First-principles data

| Formula | Case | Functional | Remark | Result |
|---|---|---|---|---|
| substitutional C on an O site with added H near the amorphous SiO2/amorphous InGaZnO4 interface | 6.7 Å deep in a-InGaZnO4, measured from interface 2 | r2SCAN | one site in one model; the passivant doesn't stay bonded at the defect; its depth differs with its charge; this method missed its lab check | O-H bond length (charge state +7) 0.973 Å; harmonic O-H stretch wavenumber (charge state +7) 3587 cm-1; anharmonic O-H stretch wavenumber (charge state +7) 3367 cm-1; harmonic O-D stretch wavenumber (charge state +7) 2611 cm-1; anharmonic O-D stretch wavenumber (charge state +7) 2495 cm-1 |
| an O vacancy with added 2 H near the interface of orthorhombic Hf0.5Zr0.5O2(100) on amorphous SiO2 | 5.7 Å into the amorphous SiO2 from interface 1 | r2SCAN | one site in one model; this method missed its lab check | O-H bond length (charge state +2) 0.961 Å; harmonic O-H stretch wavenumber (charge state +2) 3836 cm-1; anharmonic O-H stretch wavenumber (charge state +2) 3671 cm-1; harmonic O-D stretch wavenumber (charge state +2) 2792 cm-1; anharmonic O-D stretch wavenumber (charge state +2) 2705 cm-1 |